Within DFT (r2SCAN), Ba3Y(BO3)3 in R-3 (at 600 K) is found to have a phononic part of the thermal conductivity of 1.0 W/m-K, an isotopically pure lattice thermal conductivity of 1.1 W/m-K, a lattice thermal conductivity κL for 100 nm grains of 0.97 W/m-K, a phonon thermal diffusivity Dph of 0.42 mm²/s, a CV/V of 2.51 MJ/(m³ K) and a heat-capacity-weighted mean anharmonic linewidth relative to frequency (%) of 7.0.